With DFT-r2SCAN, we obtain for SrNi4ZnSi3 [Cmcm] an E_form of -0.50 eV/atom.

With DFT-r2SCAN, we obtain for CrIrO4 [Pmmm] an E_form of -1.56 eV/atom.

Calculations on cobalt(III) phosphate [Cc] with r2SCAN+U yield an E_form of -1.89 eV/atom.

With DFT-r2SCAN, we obtain for Sc3Ni2CuAl3 [P-62m] a density of 4.59 g cm⁻³, a cohesive energy per atom of 4.59 eV/atom and a total density of states (TDOS) at E_F of 0.58 per eV per atom.